Calculated properties

Compound & Symmetry & System & Theory & Remark & Result & measured \\
\hline
rhombohedral CdSnTe$_{2}$ & R3m, rhombohedral & - & PBE+D3(BJ) & - & density 5.857 g/cm³; mean distance to the nearest neighbour 2.830 Å; lattice constant a 4.394 Å; lattice constant c 24.74 Å; mean distance from the Sn site to its 4 nearest neighbours 2.927 Å & - \\
trigonal Cl$_{3}$K$_{2}$Na & P-3m1, trigonal & 17% unlike-species pairs, P3m1 ordering & PBE+D3 & doubtful: it includes the strain energy of another functional's geometry & energy relative to the P-3m1 order with 33% unlike pairs -0.335 meV/atom & - \\
WC-type niobium nitride & - & -3.6% (10-10) biaxial strain, out-of-plane dimension fixed & PET-OMat-S (machine-learned potential) & without LO-TO splitting & top optical phonon 636 cm-1 & - \\
Ta2W3 & Fmmm & - & DFT (PBE) & - & density of states within about 0.2 eV of the Fermi level 0.580 states/eV per atom & - \\
trigonal AlGa$_{3}$P$_{4}$ & P3m1, trigonal & lattice parameters set to Ga$_{3}$AlAs$_{4}$ values & DFT (r2SCAN) & - & computed smallest direct gap 1.433 eV & - \\
C15 V$_{2}$Zr & - & - & DFT (r2SCAN) & - & density of states within about 0.2 eV of the Fermi level 2.048 states/eV per atom & - \\
Ge2Sc2Se5 & P-3m1 & - & r2SCAN+rVV10 & - & volume 23 Å³/atom & - \\
Ge$_{2}$N$_{2}$Te & - & ultrathin sheet & DFT (PBEsol) & doubtful & density of states within about 0.2 eV of the Fermi level 0.579 states/eV per atom & - \\
antiperovskite Fe$_{3}$NPd & - & +3% (001) biaxial strain & MACE-MPA-0 (machine-learned potential) & - & volume 12 Å³/atom & - \\
rhombohedral F$_{12}$K$_{2}$Ni$_{3}$Sn & R-3m, rhombohedral & - & PBE+U & - & net moment 0.1 μB/atom & - \\
cubic HfO$_{6}$Sn$_{2}$Zr & Fm-3m, cubic & - & MACE-MPA-0 (machine-learned potential) & - & lowest optical phonon at the zone centre (negative if imaginary) -213.5 cm⁻¹ & - \\
CaMgCd2Cl8 & P2/m & +3.38% shear strain between [010] and [100] & optB88-vdW & - & energy relative to the unstrained cell 1.488 meV/atom; shear stress 0.570 GPa & - \\
monoclinic CaFe$_{4}$O$_{7}$ & C2/c, monoclinic & - & DFT (r2SCAN) & - & largest spin moment on one atom 3.980 μB & - \\
fluorite cadmium fluoride & Fm-3m, cubic & lattice parameters set to CaF$_{2}$ values & DFT (r2SCAN) & - & static permittivity 9 & unstrained CdF2 (Fm-3m): static permittivity 8.33 (300 K, 100 kHz to 10 MHz) \\
hexagonal AsAuCa & P6$_{3}$/mmc, hexagonal & - & PET-OMat-S (machine-learned potential) & without LO-TO splitting & top optical phonon 205 cm-1 & - \\
tetragonal AuInO & P4/mmm, tetragonal & - & MACE-MPA-0 (machine-learned potential) & - & volume 18 Å³/atom & - \\